Computed values

Calculations on the band of the antisymmetric Si-Cl stretch of Cl bonded to Si (2 modes per cell) at the reacting site after the step SiCl2(g) + Cl* → SiCl3* (at a surface Si atom) on Si(110)–Cl surface (simulation cell of 1.3 nm²) with r2SCAN+rVV10 (remark: not checked against measurements; this method's intensities are noisy on Si and Ge, and weak ones by twofold or more; the product may have lower forms) yield an infrared intensity (per cell, field normal to the surface) of 0.0 km/mol.
Calculations on the band of the bend of OH bonded to Si (mixed with the motion of the slab's own bonds; the 2nd highest in wavenumber of 3 such; one mode per cell) at the reacting site before the step Hf-O-H* + ZrCl4 → Hf-O-ZrCl3* + HCl (earlier: HfCl4 binds at O-H and loses Cl as HCl, then H2O replaces the grafted group's Cl with OH, releasing HCl (three times)) on (101) surface of α-cristobalite SiO₂ with 4.9 Q³ silanols/nm² (simulation cell of 1.6 nm²) with DFT-PBEsol (remark: not checked against measurements) yield an infrared intensity (per cell, field normal to the surface) of 5.0 km/mol.
With r2SCAN+rVV10, we obtain for the band of the bend of OH bonded to two Al and Hf (mixed with the bend of OH bonded to two Al; the highest in wavenumber of 3 such; one mode per cell) at the reacting site after the step O-H* + O-HfCl3* → (O)2HfCl2* + HCl (earlier: HfCl4 binds at O-H and loses Cl as HCl) on hydroxylated α-Al₂O₃(0001) with a bridging OH density of 15.3 nm⁻² (simulation cell of 1.4 nm²) (remark: not checked against measurements; the product may have lower forms) an infrared intensity (per cell, field normal to the surface) of 170 km/mol.
With r2SCAN+rVV10, we obtain for the band of the torsion of CH3 bonded to N (mixed with the torsion of CH3 bonded to Si; the lower in wavenumber of 2 such; one mode per cell) at the reacting site after the step O-H* + SiMe2(NMe2)2 → O-SiMe2(NMe2)* + HNMe2 on OH-covered monoclinic HfO₂(1̄11) (2.3 terminal OH nm⁻², 2.3 bridging OH nm⁻²) (simulation cell of 1.3 nm²) (remark: not checked against measurements; the product may have lower forms) an infrared intensity (per cell, field normal to the surface) of 0.2 km/mol.
With DFT-PBEsol, we obtain for the band of the rock of NH2 bonded to Si (the lower in wavenumber of 2 such; one mode per cell) at the reacting site after the step N-H* + HfCp(NMe2)3 → N-Hf(C5H5)(NMe2)2* + HNMe2 on β-Si₃N₄(0001) covered with NH₂ (6.0 nm⁻²) and NH (6.0 nm⁻²) (simulation cell of 1.5 nm²) (remark: not checked against measurements; the product may have lower forms; less sure, as it couples to atoms that were held; rough, from few k-points) an infrared intensity (per cell, summed over both in-plane directions) of 42 km/mol.
Calculations on the band of the bend of GeH bonded to three Ge (2 modes per cell) at the reacting site after the step Ge-H* + HfCl4 → Ge-HfCl3* + HCl on H-saturated Ge(100)-2×1 (two H per dimer, one on each Ge) (simulation cell of 1.3 nm²) with rev-vdW-DF2 (remark: not checked against measurements; the product may have lower forms) yield an infrared intensity (per cell, field normal to the surface) of 0.7 km/mol.
With rev-vdW-DF2, we obtain for the band of the in-plane vibration of H bonded to three Ru (the higher in wavenumber of 2 such; one mode per cell) at the reacting site after the step N2H4 → NHNH2* + H* (N2H4 dissociates at a bond to H) on clean Ru(0001) (simulation cell of 1.0 nm²) (remark: not checked against measurements; the product may have lower forms) an infrared intensity (per cell, field normal to the surface) of 0.1 km/mol.
With r2SCAN+rVV10, we obtain for the band of the torsion of NH2 bonded to Al (mixed with the wag of NH2 bonded to Al; the lower in wavenumber of 2 such; one mode per cell) on AlN(0001) slab with its topmost Al atoms present as 75% Al–NH₂ and 25% Al–NH₃ (simulation cell of 1.0 nm²) (remark: not checked against measurements; the slab has an unscreened polarization field) an infrared intensity (per cell, field normal to the surface) of 14 km/mol.